Calculated properties

ordered Hf0.5Zr0.5GeS in P4mm, no. 99 was studied in r2SCAN meta-GGA, where its near-Fermi-level density of states (DOS, window half-width ≈ 0.4 eV) equals 0.171 states/eV per atom.